Computed values

Compound; Space group; Functional; Remark; Result
ZrMnIn3; P2/m, No. 10; DFT (r2SCAN); not the ground state; "average distance d_avg from Mn to the 12 nearest atoms 3.080 Å; average distance d_avg from Zr to the 12 nearest atoms 3.133 Å"
Zr3MnIn6; Pm; DFT (r2SCAN); -; "average distance d_avg from Mn to the 12 nearest atoms 3.095 Å; average distance d_avg from Zr to the 12 nearest atoms 3.144 Å"
Mn2CoPd8; C2/m; DFT-PBEsol; -; average distance d_avg from Mn to the 12 nearest atoms 2.690 Å
Sc2MnCo2Al; C2/m, No. 12; DFT-PBEsol; -; "average distance d_avg from Mn to the 12 nearest atoms 2.685 Å; average distance d_avg from Co to the 12 nearest atoms 2.682 Å"